Computed values

- Ge₅SSe₃Te (R3m), -1% biaxial strain in the (0001) plane: HSE06 hybrid DFT theoretical minimum direct energy gap 0.841 eV, strain-induced change in total energy 1.431 meV per atom, ⟨σ_∥⟩ (tension positive) -0.978 GPa